Calculated properties

We ran r2SCAN with HSE06 band edges on Te-site Sb (Sb_Te) in paratellurite (TeO2) (growth conditions giving the lowest defect formation energy) and found that its formation energy with Fermi level at valence band top (charge 0) is 1.40 eV and its formation energy with Fermi level at valence band top (charge -1) is 2.62 eV. When interstitial La (La_i) in La3InO6 [Cmc21] (growth conditions giving the lowest defect formation energy) is calculated with r2SCAN with HSE06 band edges (remark: further charges may be stable), the formation energy with Fermi level at valence band top (charge +3) is -4.69 eV, the formation energy with Fermi level at valence band top (charge +2) is -1.49 eV and the formation energy with Fermi level at valence band top (charge +1) is 1.14 eV.